RuO2(110), initially unterminated, after 3.4 O/nm² were exchanged for 2 Cl each, removal of one surface atom as RuCl(g), 1.18 nm² cell by r2SCAN+rVV10 (remark: not checked against measurements; an upper bound; its electronic state is in doubt) => removal energy (at the easiest site found, with any ligands taken from the surface) 7.74 eV
In-Ga-Zn oxide (amorphous, 1:1:4 metal atomic ratio), 13 non-hydroxyl O atoms (those within 4 Å of the defect) at interstitial H (charge +1; as a hydroxyl; nearest metals Ga at 2.5 Å, Zn at 2.5 Å, Zn at 2.6 Å, Zn at 2.7 Å and In at 2.8 Å) by r²SCAN (remark: not checked against measurements; a learned potential made the glass; without the cell's charged background, about 0.2 eV higher per unit of positive charge) => mean initial-state O 1s binding-energy shift (relative to the same atoms without the defect) 0.07 eV
5-layer stack of BN in Ab Ca Bc Cb Bc stacking, sites lettered from the bottom, anions in capitals by HSE06 on r2SCAN+rVV10 geometries (remark: not checked against measurements) => conduction band minimum relative to the vacuum above (at M) -1.087 eV, share of the conduction band minimum on layer 1 from the bottom 27 %, share of the conduction band minimum on layer 2 from the bottom 33 %, share of the conduction band minimum on layer 3 from the bottom 26 %, share of the conduction band minimum on layer 4 from the bottom 12 %, share of the conduction band minimum on layer 5 from the bottom 2 %
Ge (Fd-3m), in tension along [111], other stresses relaxed by r²SCAN => distance between the Ge-Ge neighbours that the load stretches most (at 12.5% tensile strain) 2.707 Å, distance between the Ge-Ge neighbours that the load stretches most (at 15% tensile strain) 2.771 Å, distance between the Ge-Ge neighbours that the load stretches most (at 17.5% tensile strain) 2.850 Å, distance between the Ge-Ge neighbours that the load stretches most (at 20% tensile strain) 2.932 Å, distance between the Ge-Ge neighbours that the load stretches most (at 22.5% tensile strain) 3.060 Å